Relaxed structures from a DFT study of these cases:
- an O vacancy with added 2 H near the interface of amorphous HfO2 on amorphous SiO2
- an O vacancy near the interface of amorphous HfO2 on amorphous SiO2

They can include metastable forms and reference structures, such as a clean host or a free molecule. Learned potentials proposed many of the starting structures, and made any amorphous part.

A periodic cell (H2Hf40O149Si35, charge +2), relaxed in HSE06:
226
Lattice="11 0 0 0 11 0 0 0 24.3671" pbc="T T T"
O 7.044 3.697 0.108
Hf 8.044 7.379 0.063
Si 7.992 2.369 0.18
Hf 3.329 10.739 0.215
O 0.809 8.717 0.545
O 1.203 3.251 0.556
O 7.033 1.258 0.938
Hf 4.339 7.572 0.874
O 9.304 2.793 1.087
Hf 10.632 4.596 1.087
O 6.248 8.017 1.189
O 1.663 0.216 1.325
O 8.744 5.82 1.401
O 9.022 8.69 1.387
Hf 7.251 10.071 1.431
Hf 10.831 10.358 1.355
O 3.489 9.262 1.849
O 3.995 0.879 1.878
O 9.014 0.106 1.988
Hf 2.237 2.08 2.054
O 0.642 5.833 2.288
O 4.151 3.364 2.526
O 3.444 6.683 2.474
Hf 5.644 1.95 2.695
O 0.159 1.364 2.947
O 5.843 10.802 2.924
O 7.378 2.994 2.996
Hf 7.913 4.953 3.015
O 0.177 9.059 2.988
Hf 9.237 1.843 3.088
O 9.781 4.102 3.214
Hf 1.626 7.574 3.225
O 7.513 9.089 3.262
O 1.504 3.425 3.413
Hf 9.323 8.236 3.383
Hf 3.701 10.425 3.473
O 6 5.402 3.646
Hf 3.996 5.066 3.67
O 2.573 1.006 3.934
O 8.279 6.573 4.248
Hf 0.353 4.93 4.305
O 8.152 0.548 4.378
O 10.87 7.044 4.409
O 2.755 8.736 4.441
O 2.163 5.944 4.587
O 5.41 1.769 4.66
Hf 6.683 10.085 4.748
Hf 1.125 1.914 4.991
O 10.001 2.219 5.203
O 4.699 10.171 5.174
O 3.862 3.894 5.342
O 9.235 9.038 5.304
H 6.985 3.52 5.456
O 4.503 6.323 5.519
O 6.177 8.207 5.47
O 7.608 4.25 5.575
Hf 6.556 6.275 5.576
O 0.309 0.092 5.763
O 1.213 3.834 5.825
Hf 9.247 0.245 6.041
O 10.08 5.22 5.995
Hf 4.112 8.383 6.119
Hf 9.851 7.247 6.226
Hf 4.426 2.191 6.348
O 2.427 1.65 6.643
Hf 2.709 5.147 6.572
H 7.414 10.515 6.561
Hf 9.324 3.466 6.762
O 8.033 6.733 7.004
O 8.263 1.724 7.079
O 0.46 8.005 7.122
O 2.777 9.76 7.337
O 3.109 7.024 7.383
Hf 0.806 10.035 7.376
O 5.027 0.542 7.481
O 5.856 2.961 7.604
O 9.722 10.342 7.795
O 5.081 8.748 7.887
O 10.949 3.059 8.034
O 3.388 3.715 7.952
O 1.225 5.483 8.024
O 5.791 5.806 8.136
Hf 6.717 1.187 8.404
Hf 1.845 2.268 8.54
O 8.788 4.236 8.569
O 0.83 0.524 8.741
Hf 1.704 7.377 8.807
Hf 7.775 6.065 8.927
Hf 4.069 10.333 8.918
O 9.788 6.525 9.225
Hf 5.069 4.098 9.251
Hf 10.826 4.689 9.324
O 3.377 1.288 9.45
Hf 4.925 7.387 9.358
O 0.468 8.945 9.496
O 3.204 8.505 9.63
O 6.143 10.507 9.579
O 8.465 1.308 9.671
O 6.969 7.659 9.769
Hf 10.022 10.946 9.767
O 3.749 5.829 9.919
O 6 2.284 10.036
O 6.841 4.719 10.23
O 1.379 3.53 10.281
O 1.043 6.256 10.496
O 9.082 9.344 10.631
Hf 7.987 3.071 10.668
Hf 10.41 7.746 10.864
O 3.982 3.659 11.01
O 9.865 3.776 10.971
Hf 7.072 9.38 11.017
O 10.814 0.93 11.214
O 3.913 10.595 11.225
O 5.143 8.36 11.265
Hf 4.156 1.676 11.409
Hf 2.597 5.083 11.502
O 8.981 6.696 11.843
Hf 0.28 2.64 11.962
O 7.386 10.955 12.12
Si 4.2 9.327 12.193
O 2.365 1.9 12.353
O 7.827 2.506 12.491
O 0.364 7.941 12.537
O 5.432 1.564 12.863
Si 7.003 1.215 13.048
O 1.087 4.37 12.99
O 3.527 5.933 13.001
O 7.287 8.236 12.96
O 2.952 8.722 13.002
Si 8.419 7.07 13.291
O 5.261 9.76 13.37
O 0.35 1.949 13.826
Si 1.869 1.448 13.879
O 1.996 10.878 13.975
O 7.747 5.854 14.097
Si 0.08 7.649 14.094
Si 6.198 8.693 14.145
O 9.702 4.193 14.259
O 9.476 7.81 14.268
Si 4.365 6.063 14.377
O 5.398 7.333 14.396
Si 2.325 9.376 14.368
Si 0.289 4.609 14.45
O 7.429 0.918 14.568
O 5.102 4.633 14.591
O 0.477 6.192 14.619
O 2.841 2.181 14.903
O 0.98 8.693 14.912
Si 8.434 4.785 15.117
O 7.088 9.4 15.285
O 3.41 9.339 15.552
O 7.257 3.831 15.716
O 3.517 6.318 15.744
Si 7.697 10.87 15.748
O 0.75 3.939 15.837
Si 5.642 3.928 15.957
O 9.246 10.952 16.233
O 4.987 2.474 16.264
Si 3.439 2.026 16.399
O 9.135 5.511 16.371
O 0.341 1.48 16.847
O 3.134 0.542 16.919
Si 3.388 9.968 17.041
O 6.874 0.284 17.059
Si 0.937 2.985 17.131
O 5.107 4.837 17.203
Si 4.244 6.22 17.201
Si 10.043 0.696 17.446
O 2.54 2.956 17.372
O 5.365 7.354 17.455
O 4.809 9.836 17.702
Si 8.977 5.755 17.952
O 2.397 9.11 17.976
O 9.186 1.843 18.234
O 7.679 6.597 18.241
Si 6.196 10.388 18.195
O 3.127 6.508 18.334
O 0.206 3.493 18.488
O 10.258 6.571 18.473
Si 6.481 7.543 18.608
O 7.037 9.062 18.581
O 10.404 10.614 18.599
O 8.762 4.369 18.739
Si 2.628 7.899 19.036
Si 9.725 3.134 19.06
O 5.985 0.303 19.485
O 1.248 7.627 19.757
Si 10.707 7.248 19.856
O 5.936 7.125 20.079
Si 9.906 10.214 20.089
O 3.672 8.377 20.196
O 9.889 8.606 20.204
O 8.435 10.789 20.421
Si 7.03 0.531 20.669
O 9.681 2.899 20.679
O 7.211 2.114 20.817
O 10.508 6.173 21.063
Si 4.742 7.544 21.079
O 10.91 10.876 21.185
Si 8.37 2.871 21.63
O 3.968 6.262 21.694
O 7.825 4.333 22.037
O 6.337 10.968 22.007
O 5.409 8.481 22.254
Si 0.441 0.327 22.624
O 1.013 1.858 22.584
Si 10.694 6.571 22.615
O 1.053 7.505 22.611
O 5.21 4.197 22.683
O 2.609 4.092 22.771
Si 3.889 5.125 22.855
Si 6.134 9.732 22.977
O 1.745 10.283 22.962
O 8.551 2.062 23.05
O 9.445 7.431 23.108
Si 6.688 4.618 23.159
Si 1.982 2.791 23.497
Si 1.603 8.676 23.531
O 6.755 6.148 23.582
O 10.813 5.331 23.667
O 3.197 8.613 23.847
O 7.512 9.347 23.756
O 10.478 0.045 23.866
O 3.08 1.787 24.148
O 3.919 5.899 24.268
O 5.29 10.276 24.275

A periodic cell (H2Hf40O149Si35, charge +1, net moment 1 μB), relaxed in HSE06:
226
Lattice="11 0 0 0 11 0 0 0 24.3671" pbc="T T T"
O 7.03 3.707 0.092
Hf 8.04 7.393 0.066
Si 7.976 2.376 0.178
Hf 3.344 10.749 0.236
O 1.204 3.259 0.57
O 0.806 8.74 0.584
O 7.025 1.266 0.936
Hf 4.325 7.572 0.911
O 9.291 2.805 1.067
Hf 10.62 4.604 1.104
O 6.236 8.008 1.18
O 1.696 0.202 1.337
O 8.723 5.827 1.372
O 9 8.686 1.398
Hf 10.837 10.404 1.421
Hf 7.245 10.079 1.451
O 3.996 0.891 1.901
O 3.538 9.28 1.871
O 8.986 0.093 2.01
Hf 2.217 2.074 2.08
O 0.635 5.841 2.3
O 3.416 6.685 2.503
O 4.11 3.368 2.552
Hf 5.626 1.96 2.725
O 0.139 1.318 2.848
O 7.359 3.004 2.979
Hf 7.881 4.963 2.987
O 0.162 9.058 3.015
O 5.856 10.823 2.96
Hf 9.21 1.855 3.084
O 9.757 4.147 3.158
Hf 1.593 7.567 3.263
O 7.485 9.075 3.265
O 1.444 3.4 3.441
Hf 9.302 8.224 3.401
Hf 3.72 10.434 3.503
O 5.966 5.387 3.641
Hf 3.966 5.068 3.703
O 2.552 1.001 3.955
O 8.246 6.554 4.223
Hf 0.295 4.918 4.332
O 8.119 0.589 4.389
O 10.847 7.037 4.42
O 2.759 8.739 4.455
O 2.119 5.93 4.62
O 5.355 1.795 4.675
Hf 6.734 10.072 4.787
Hf 1.083 1.909 5
O 9.958 2.321 5.03
O 4.733 10.161 5.193
O 9.17 8.972 5.305
O 3.78 3.891 5.365
H 7.018 3.515 5.527
O 4.493 6.306 5.53
O 6.18 8.185 5.498
O 7.613 4.271 5.604
Hf 6.558 6.241 5.578
O 0.262 0.093 5.663
O 1.131 3.814 5.877
O 10.065 5.242 6.01
Hf 9.198 0.419 6.115
Hf 4.128 8.372 6.127
Hf 9.835 7.259 6.252
Hf 4.373 2.2 6.361
Hf 2.652 5.16 6.603
H 7.402 10.594 6.648
O 2.38 1.64 6.67
Hf 9.432 3.413 6.806
O 8.016 6.735 7.017
O 8.101 1.868 7.051
O 0.445 8.066 7.126
O 2.76 9.745 7.344
Hf 0.795 10.102 7.283
O 3.104 7.028 7.405
O 4.978 0.548 7.488
O 5.764 2.98 7.635
O 9.739 10.358 7.775
O 5.069 8.756 7.905
O 3.325 3.74 7.989
O 1.177 5.551 8.036
O 10.992 3.106 8.175
O 5.772 5.812 8.164
Hf 6.676 1.2 8.389
Hf 1.839 2.279 8.581
O 8.819 4.25 8.616
O 0.854 0.511 8.724
Hf 1.673 7.447 8.796
Hf 7.768 6.051 8.923
Hf 4.038 10.34 8.926
Hf 5.053 4.107 9.28
O 9.765 6.569 9.258
Hf 10.827 4.744 9.39
Hf 4.918 7.395 9.371
O 3.379 1.303 9.488
O 0.438 8.982 9.545
O 8.457 1.291 9.634
O 6.108 10.506 9.59
O 3.193 8.517 9.653
Hf 10.05 10.926 9.738
O 6.958 7.646 9.793
O 3.763 5.833 9.96
O 5.99 2.281 10.059
O 6.84 4.702 10.233
O 1.397 3.584 10.352
O 1.045 6.306 10.512
Hf 8.011 3.059 10.632
O 9.067 9.361 10.643
Hf 10.398 7.771 10.89
O 9.863 3.806 11.021
Hf 7.057 9.389 11.002
O 3.984 3.67 11.054
O 10.816 0.982 11.164
O 5.132 8.368 11.29
O 3.899 10.607 11.26
Hf 4.175 1.686 11.43
Hf 2.599 5.104 11.514
O 8.983 6.703 11.88
Hf 0.281 2.661 11.977
O 7.359 10.94 12.143
Si 4.189 9.335 12.215
O 2.372 1.904 12.374
O 7.852 2.488 12.466
O 0.348 7.96 12.575
O 5.445 1.583 12.897
O 1.079 4.385 13.03
O 3.521 5.944 13.038
O 7.272 8.241 12.975
O 2.936 8.723 13.02
Si 7.016 1.222 13.051
Si 8.406 7.082 13.315
O 5.234 9.765 13.409
O 0.345 1.947 13.839
Si 1.865 1.451 13.888
O 1.984 10.882 14
O 7.737 5.863 14.123
Si 0.059 7.661 14.126
Si 6.191 8.704 14.159
O 9.694 4.198 14.303
O 9.456 7.823 14.304
Si 4.363 6.074 14.405
O 5.398 7.342 14.433
Si 2.308 9.377 14.382
Si 0.281 4.622 14.478
O 7.459 0.932 14.575
O 5.101 4.643 14.623
O 0.454 6.206 14.662
O 2.832 2.18 14.925
O 0.966 8.701 14.944
Si 8.426 4.8 15.145
O 7.087 9.414 15.296
O 3.395 9.338 15.566
O 7.255 3.84 15.748
O 3.521 6.323 15.78
Si 7.707 10.879 15.752
O 0.746 3.948 15.866
Si 5.64 3.932 15.983
O 4.987 2.475 16.28
O 9.255 10.946 16.253
Si 3.439 2.028 16.414
O 9.113 5.542 16.398
O 3.144 0.545 16.944
O 0.348 1.479 16.864
Si 3.392 9.97 17.049
O 6.885 0.293 17.067
Si 0.941 2.985 17.149
O 5.102 4.83 17.236
Si 4.252 6.222 17.231
O 2.544 2.958 17.392
Si 10.05 0.696 17.462
O 5.388 7.342 17.481
O 4.825 9.826 17.684
Si 8.985 5.764 17.982
O 2.405 9.122 17.997
O 9.189 1.847 18.238
Si 6.201 10.39 18.194
O 7.698 6.604 18.318
O 3.14 6.522 18.366
O 0.215 3.486 18.512
O 10.275 6.572 18.493
Si 6.488 7.549 18.644
O 7.043 9.068 18.594
O 10.416 10.628 18.627
O 8.774 4.369 18.75
Si 9.73 3.13 19.074
Si 2.635 7.915 19.06
O 5.974 0.301 19.485
O 1.253 7.645 19.776
Si 10.715 7.258 19.877
O 5.93 7.141 20.11
Si 9.905 10.223 20.115
O 3.676 8.401 20.216
O 9.89 8.614 20.213
O 8.427 10.791 20.421
Si 7.021 0.535 20.669
O 9.68 2.89 20.689
O 7.207 2.119 20.798
O 10.523 6.183 21.081
Si 4.735 7.564 21.11
O 10.891 10.882 21.226
Si 8.359 2.869 21.63
O 3.95 6.284 21.714
O 7.817 4.335 22.021
O 6.329 10.979 22.007
O 5.4 8.505 22.274
O 1.012 1.867 22.6
Si 10.696 6.587 22.637
O 1.052 7.525 22.64
Si 0.439 0.336 22.663
O 5.204 4.215 22.667
O 2.607 4.1 22.782
Si 3.883 5.136 22.869
O 8.525 2.057 23.043
Si 6.138 9.751 22.994
O 1.744 10.292 22.983
Si 6.685 4.633 23.146
O 9.442 7.449 23.104
Si 1.984 2.798 23.517
O 6.758 6.164 23.552
Si 1.597 8.693 23.573
O 10.812 5.344 23.677
O 7.516 9.363 23.759
O 10.486 0.071 23.913
O 3.194 8.621 23.878
O 3.088 1.792 24.151
O 3.922 5.898 24.286
O 5.305 10.302 24.29

A periodic cell (H2Hf40O149Si35), relaxed in HSE06:
226
Lattice="11 0 0 0 11 0 0 0 24.3671" pbc="T T T"
O 7.045 3.61 0.113
Si 8.033 2.319 0.222
Hf 8.015 7.312 0.219
Hf 3.336 10.762 0.216
O 1.224 3.272 0.579
O 0.886 8.755 0.723
O 7.062 1.204 0.942
Hf 4.328 7.582 0.854
O 9.333 2.723 1.144
Hf 10.575 4.559 1.18
O 6.228 8.033 1.221
O 1.688 0.331 1.347
O 8.703 5.752 1.533
O 8.987 8.63 1.495
Hf 7.272 10.053 1.499
Hf 10.879 10.458 1.549
O 3.569 9.323 1.796
O 4.051 0.906 1.852
O 8.985 0.073 2.08
Hf 2.365 2.173 2.059
O 0.626 5.799 2.313
O 3.418 6.702 2.425
O 4.147 3.393 2.529
Hf 5.671 1.945 2.708
O 5.877 10.812 2.942
O 7.371 2.994 3.011
O 0.047 1.118 3.127
O 0.173 9.082 3.086
Hf 9.205 1.815 3.212
Hf 1.579 7.552 3.21
O 9.789 4.044 3.285
Hf 7.91 4.944 3.27
O 1.382 3.332 3.382
O 7.496 9.093 3.368
Hf 9.315 8.284 3.521
Hf 3.721 10.445 3.458
O 6.002 5.532 3.633
Hf 4.046 5.145 3.669
O 2.566 1.02 3.892
O 2.794 8.722 4.34
Hf 0.365 4.878 4.367
O 8.344 6.643 4.385
O 10.895 7.009 4.435
O 8.161 0.538 4.498
O 5.386 1.718 4.634
O 2.173 5.921 4.552
Hf 6.673 10.09 4.85
Hf 1.127 1.852 5.042
O 4.687 10.18 5.161
O 9.943 2.252 5.292
O 3.962 3.936 5.316
O 9.344 9.061 5.447
O 7.574 4.399 5.516
O 4.45 6.359 5.492
O 6.168 8.215 5.565
Hf 6.522 6.251 5.745
O 1.316 3.797 5.803
O 0.315 0.158 5.99
O 10.128 5.148 6.069
Hf 4.072 8.426 6.102
Hf 9.244 0.286 6.195
Hf 9.893 7.174 6.267
Hf 4.542 2.254 6.357
Hf 2.781 5.165 6.538
O 2.568 1.698 6.583
H 7.503 10.392 6.612
Hf 8.935 3.514 6.668
O 8.131 1.682 7.15
O 8.061 6.819 7.051
O 0.51 7.954 7.133
O 2.715 9.673 7.104
O 5.051 0.567 7.458
O 3.247 6.993 7.488
Hf 0.776 9.977 7.582
O 5.876 3.006 7.74
O 3.42 3.788 7.93
O 1.252 5.45 7.949
O 5.005 8.946 7.888
O 5.827 5.893 8.009
O 0.001 2.934 8.075
O 9.859 10.639 8.101
Hf 1.923 2.289 8.477
Hf 6.596 1.208 8.641
O 8.731 4.287 8.558
O 1.688 0.295 8.776
Hf 1.704 7.287 8.814
Hf 3.744 10.498 8.8
Hf 7.777 6.198 8.949
O 9.811 6.524 9.148
Hf 10.835 4.612 9.202
Hf 4.82 7.494 9.226
H 7.665 10.402 9.238
Hf 5.027 4.145 9.313
O 3.639 1.601 9.427
O 0.468 8.814 9.486
O 3.103 8.592 9.562
O 8.392 1.685 9.712
O 6.879 7.824 9.663
O 3.722 5.879 9.93
O 5.622 10.836 9.943
Hf 9.452 0.004 10.039
O 6.037 2.487 10.199
O 1.443 3.533 10.245
O 6.764 4.943 10.241
O 1.03 6.176 10.453
Hf 7.983 3.352 10.708
Hf 10.417 7.688 10.833
O 9.029 9.159 10.778
O 9.945 3.833 10.936
Hf 6.898 9.465 10.9
O 10.86 0.946 10.958
O 4.007 3.706 11.112
O 5.005 8.417 11.168
Hf 4.265 1.638 11.366
O 3.545 10.662 11.364
Hf 2.578 5.072 11.489
O 7.77 0.069 11.843
Hf 0.338 2.606 11.836
O 8.969 6.535 11.769
Si 4.093 9.378 12.139
O 2.413 1.933 12.341
O 7.946 2.608 12.502
O 0.44 7.811 12.5
O 5.634 1.426 12.763
O 7.27 8.19 12.809
Si 7.225 1.213 12.893
O 1.018 4.346 12.982
O 3.433 5.946 13.036
O 3.009 8.689 13.113
Si 8.4 7.031 13.173
O 5.357 9.785 13.167
O 0.328 1.883 13.707
Si 1.864 1.436 13.815
Si 0.082 7.6 14.044
Si 6.209 8.672 13.992
O 1.992 10.87 14.004
O 7.697 5.883 14.065
O 9.47 7.787 14.132
O 9.636 4.22 14.314
O 5.352 7.37 14.313
O 7.659 0.788 14.393
Si 0.236 4.588 14.428
Si 4.314 6.107 14.362
Si 2.304 9.37 14.41
O 5.058 4.68 14.6
O 0.441 6.166 14.665
O 2.78 2.16 14.909
O 0.937 8.674 14.886
Si 8.373 4.849 15.126
O 7.109 9.333 15.155
O 3.346 9.346 15.642
Si 7.709 10.793 15.638
O 7.211 3.872 15.723
O 0.683 3.885 15.812
O 3.531 6.393 15.767
Si 5.597 3.966 15.956
O 4.936 2.515 16.251
O 9.189 10.839 16.321
Si 3.398 2.04 16.392
O 9.005 5.635 16.389
O 6.713 0.245 16.82
O 0.284 1.433 16.832
O 3.168 0.566 16.977
Si 0.875 2.945 17.106
Si 3.351 9.987 17.121
O 5.075 4.858 17.22
Si 4.297 6.29 17.198
O 2.475 2.948 17.367
O 5.506 7.347 17.377
Si 10.015 0.637 17.476
O 4.757 9.795 17.825
Si 8.958 5.756 17.991
O 2.339 9.177 18.085
Si 6.187 10.422 18.089
O 9.128 1.778 18.241
O 3.237 6.634 18.365
O 0.141 3.441 18.467
O 10.293 6.468 18.535
O 7.751 6.647 18.472
O 7.09 9.13 18.465
Si 6.523 7.617 18.603
O 8.701 4.315 18.662
O 10.463 10.617 18.655
Si 9.659 3.092 19.041
Si 2.627 7.95 19.116
O 6.101 0.406 19.34
O 1.264 7.534 19.8
Si 10.716 7.191 19.911
O 5.883 7.285 20.048
Si 9.939 10.189 20.133
O 9.925 8.578 20.203
O 3.606 8.436 20.326
O 8.461 10.763 20.399
Si 7.048 0.485 20.625
O 9.625 2.893 20.66
O 7.188 2.053 20.911
O 10.486 6.163 21.148
Si 4.714 7.561 21.125
O 10.874 10.845 21.286
O 3.984 6.21 21.639
Si 8.357 2.846 21.674
O 6.308 10.777 21.855
O 7.79 4.304 22.061
O 5.408 8.372 22.365
O 0.962 1.847 22.648
Si 0.39 0.315 22.737
O 2.578 4.087 22.741
O 5.19 4.17 22.717
Si 10.613 6.566 22.713
O 0.945 7.54 22.739
Si 3.869 5.108 22.841
Si 6.149 9.678 22.992
O 1.701 10.283 23.044
O 8.614 2.049 23.081
Si 6.671 4.572 23.215
O 9.341 7.402 23.17
Si 1.963 2.798 23.517
Si 1.566 8.687 23.648
O 10.735 5.316 23.745
O 6.733 6.084 23.689
O 3.173 8.605 23.839
O 7.505 9.328 23.811
O 10.459 0.021 23.994
O 3.109 1.822 24.12
O 3.876 5.911 24.23
O 5.263 10.329 24.19

A periodic cell (H2Hf40O149Si35), relaxed in HSE06:
226
Lattice="11 0 0 0 11 0 0 0 24.3671" pbc="T T T"
O 7.028 3.663 0.074
Si 7.991 2.355 0.191
Hf 8.029 7.328 0.171
Hf 3.325 10.747 0.236
O 1.191 3.245 0.587
O 0.805 8.734 0.593
O 7.028 1.238 0.92
Hf 4.32 7.579 0.896
O 9.292 2.778 1.104
Hf 10.584 4.59 1.17
O 6.23 8.003 1.19
O 1.653 0.242 1.298
O 9.032 8.699 1.402
Hf 7.255 10.074 1.45
Hf 10.822 10.389 1.424
O 8.716 5.834 1.566
O 3.991 0.883 1.894
O 3.502 9.285 1.861
O 8.984 0.107 2.013
Hf 2.227 2.073 2.091
O 0.657 5.803 2.313
O 4.139 3.373 2.549
O 3.436 6.687 2.478
Hf 5.633 1.95 2.731
O 0.118 1.29 2.94
O 5.859 10.788 2.93
O 7.365 2.985 3.009
O 0.187 9.062 3.015
Hf 9.217 1.842 3.131
O 9.809 4.063 3.254
Hf 7.909 4.934 3.286
Hf 1.622 7.565 3.256
O 7.498 9.039 3.257
O 1.46 3.369 3.444
Hf 9.324 8.218 3.402
Hf 3.729 10.432 3.506
Hf 4.029 5.088 3.695
O 5.995 5.482 3.669
O 2.518 0.957 3.928
O 8.14 0.535 4.396
Hf 0.376 4.901 4.367
O 8.344 6.633 4.389
O 10.898 7.024 4.403
O 2.788 8.723 4.446
O 5.307 1.704 4.645
O 2.18 5.928 4.596
Hf 6.711 10.015 4.774
Hf 1.121 1.893 5.042
O 9.971 2.247 5.226
O 4.734 10.148 5.194
O 9.26 9.059 5.283
O 3.926 3.902 5.353
O 7.638 4.389 5.513
O 6.179 8.164 5.539
O 4.474 6.319 5.554
O 0.302 0.108 5.81
O 1.297 3.815 5.846
Hf 6.54 6.195 5.766
Hf 9.233 0.245 6.066
O 10.143 5.204 6.052
Hf 4.131 8.39 6.149
Hf 9.845 7.224 6.209
Hf 4.491 2.216 6.402
H 7.451 10.438 6.537
O 2.475 1.646 6.639
Hf 2.769 5.148 6.582
Hf 9.04 3.51 6.685
O 8.234 1.659 7.135
O 8.067 6.81 7.073
O 0.483 7.969 7.087
O 2.746 9.746 7.309
Hf 0.765 10.006 7.425
O 5.046 0.561 7.518
O 3.199 7.014 7.462
O 5.908 2.977 7.688
O 9.727 10.275 7.785
O 5.077 8.844 7.933
O 10.903 3.064 8.005
O 3.426 3.722 7.955
O 1.263 5.466 8.011
O 5.847 5.859 8.057
Hf 1.77 2.273 8.488
Hf 6.698 1.169 8.568
O 8.737 4.297 8.552
O 0.772 0.536 8.745
Hf 1.702 7.348 8.787
Hf 3.938 10.373 8.932
Hf 7.813 6.158 8.976
Hf 10.805 4.666 9.248
O 9.829 6.552 9.218
H 7.87 10.413 9.215
Hf 5.07 4.132 9.275
O 3.316 1.314 9.441
Hf 4.907 7.443 9.354
O 0.499 8.897 9.462
O 3.178 8.511 9.645
Hf 9.801 0.003 9.735
O 8.473 1.6 9.723
O 6.962 7.774 9.732
O 5.776 10.757 9.848
O 3.802 5.837 9.943
O 5.981 2.388 10.126
O 1.358 3.523 10.245
O 6.798 4.862 10.261
O 1.084 6.239 10.473
Hf 7.968 3.238 10.744
O 9.2 9.363 10.807
Hf 10.462 7.764 10.864
Hf 7.1 9.525 10.874
O 3.94 3.647 11.004
O 9.88 3.851 10.982
O 10.723 0.948 11.17
O 5.135 8.453 11.238
O 3.662 10.609 11.327
Hf 4.176 1.641 11.358
Hf 2.577 5.076 11.476
O 8.987 6.675 11.782
Hf 0.278 2.62 11.902
O 7.447 0.021 12.095
Si 4.165 9.358 12.2
O 2.364 1.912 12.337
O 0.445 7.831 12.542
O 7.794 2.588 12.551
O 5.426 1.546 12.853
O 7.298 8.267 12.878
Si 7.007 1.251 13.037
O 1.052 4.37 12.993
O 3.499 5.932 12.991
O 2.988 8.675 13.076
Si 8.414 7.094 13.21
O 5.253 9.8 13.363
Si 1.858 1.434 13.838
O 0.341 1.939 13.79
O 7.734 5.886 14.04
O 1.978 10.862 13.981
Si 0.092 7.608 14.088
Si 6.214 8.708 14.058
O 9.486 7.803 14.2
O 9.669 4.215 14.307
Si 4.359 6.098 14.339
O 5.408 7.35 14.328
Si 0.268 4.591 14.446
Si 2.314 9.364 14.389
O 7.431 0.924 14.562
O 5.083 4.663 14.579
O 0.46 6.169 14.687
O 2.816 2.144 14.903
O 0.962 8.676 14.916
Si 8.398 4.852 15.108
O 7.1 9.381 15.23
O 3.366 9.348 15.611
O 7.234 3.884 15.716
O 3.543 6.378 15.728
Si 7.664 10.851 15.719
O 0.714 3.898 15.836
Si 5.619 3.955 15.939
O 4.977 2.495 16.237
O 9.198 10.916 16.265
Si 3.437 2.028 16.385
O 9.028 5.637 16.372
O 0.326 1.432 16.849
O 6.776 0.243 17.001
O 3.197 0.557 16.971
Si 0.92 2.944 17.119
Si 3.363 9.975 17.092
O 5.065 4.837 17.198
Si 4.282 6.266 17.172
O 2.522 2.943 17.361
O 5.489 7.317 17.392
Si 10.028 0.653 17.455
O 4.762 9.755 17.796
Si 8.971 5.753 17.973
O 2.332 9.168 18.04
O 9.169 1.792 18.246
Si 6.168 10.364 18.185
O 3.198 6.609 18.32
O 0.199 3.439 18.488
O 10.289 6.501 18.508
O 7.733 6.596 18.458
Si 6.499 7.548 18.631
O 7.055 9.067 18.565
O 10.415 10.584 18.613
O 8.753 4.315 18.655
Si 9.709 3.097 19.047
Si 2.616 7.939 19.069
O 6 0.301 19.466
O 1.258 7.55 19.777
Si 10.711 7.201 19.893
O 5.854 7.17 20.065
Si 9.917 10.188 20.108
O 9.916 8.58 20.21
O 3.615 8.425 20.262
O 8.437 10.749 20.415
Si 7.035 0.492 20.669
O 9.659 2.901 20.666
O 7.213 2.073 20.831
O 10.486 6.157 21.119
Si 4.69 7.56 21.11
O 10.893 10.872 21.212
Si 8.36 2.856 21.639
O 3.922 6.259 21.69
O 7.79 4.316 22.009
O 6.336 10.904 21.987
O 5.39 8.451 22.29
O 0.986 1.854 22.616
Si 0.418 0.319 22.666
O 5.187 4.21 22.669
Si 10.644 6.57 22.68
O 1.002 7.51 22.66
O 2.582 4.092 22.788
Si 3.861 5.127 22.864
Si 6.135 9.7 23.004
O 1.723 10.277 22.977
O 8.57 2.061 23.054
O 9.387 7.423 23.149
Si 6.673 4.606 23.155
Si 1.962 2.787 23.532
O 6.767 6.125 23.597
Si 1.576 8.681 23.573
O 10.751 5.332 23.731
O 7.503 9.318 23.783
O 10.454 0.03 23.899
O 3.174 8.61 23.862
O 3.089 1.788 24.133
O 3.908 5.908 24.267
O 5.278 10.278 24.268
